[rev-vdW-DF2] surface-bound CH₂CCHCCH₂ on PtSi (011) in the b < a < c axis setting, Si-terminated (remark: this method missed its lab check): formation energy (against CH4(g) and H2(g)) = 5.46 eV